Computed values

Calculations on TiSiC2 (R3m, No. 160) (+0.5% uniaxial strain along [0001]) with WC yield an energy difference ΔE with respect to the unstrained lattice of 0.289 meV per atom and a uniaxial stress (tension positive) of 1.637 GPa.
Calculations on CdO (Fm-3m) (-2.25% biaxial strain in the (110) plane) with mBEEF yield an energy difference ΔE with respect to the unstrained lattice of 9.164 meV per atom and a mean biaxial stress (tension positive) of -4.805 GPa.
Calculations on ZrO2 (P4_2/nmc, No. 137) (+3% shear strain between [100] and [001]) with DFT (PBEsol) yield an energy difference ΔE with respect to the unstrained lattice of 1.035 meV per atom and a stress in shear of 0.996 GPa.
With DFT (PBEsol), we obtain for ordered Ge0.75Si0.25 (P3m1, No. 156) (-1% biaxial strain in the (0001) plane) an energy difference ΔE with respect to the unstrained lattice of 2.485 meV per atom and a mean biaxial stress (tension positive) of -1.878 GPa.
With DFT (r2SCAN), we obtain for ZnCdGa4O8 (C2/m) (+2.4% shear strain between [001] and [010]) an energy difference ΔE with respect to the unstrained lattice of 1.058 meV per atom and a stress in shear of 1.305 GPa.
Calculations on Rh2O3(II)-type In2O3 (+1.5% uniaxial strain along [010]) with DFT (r2SCAN) yield an energy difference ΔE with respect to the unstrained lattice of 1.855 meV per atom and a uniaxial stress (tension positive) of 3.238 GPa.
Calculations on AlInSc2N4 (P2/m, No. 10) (+1.2% uniaxial strain along [100]) with DFT (r2SCAN) yield an energy difference ΔE with respect to the unstrained lattice of 1.533 meV per atom and a uniaxial stress (tension positive) of 3.882 GPa.
Calculations on ordered Ba0.5Sr0.5Te (R-3m, No. 166) (+1.5% uniaxial strain along [11-20]) with PBEsol+D3 yield an energy difference ΔE with respect to the unstrained lattice of 0.992 meV per atom and a uniaxial stress (tension positive) of 0.569 GPa.
Calculations on CsI2 (C2/m, No. 12) (+6.75% shear strain between [010] and [100]) with DFT-LDA yield an energy difference ΔE with respect to the unstrained lattice of 1.917 meV per atom and a stress in shear of 0.191 GPa.
Calculations on LaBN2 (R-3m) (-1.5% biaxial strain in the (10-10) plane) with DFT (PBEsol) yield an energy difference ΔE with respect to the unstrained lattice of 4.562 meV per atom and a mean biaxial stress (tension positive) of -2.948 GPa.
Calculations on Al2GaN3 (Immm, No. 71) (-2.4% uniaxial strain along [010]) with DFT (PBEsol) yield an energy difference ΔE with respect to the unstrained lattice of 5.349 meV per atom and a uniaxial stress (tension positive) of -8.409 GPa.
With DFT (PBEsol), we obtain for Al4GeO8 (C2/m, No. 12) (+2% uniaxial strain along [100], other dimensions held) an energy difference ΔE with respect to the unstrained lattice of 2.717 meV per atom and a uniaxial stress (tension positive) of 4.317 GPa.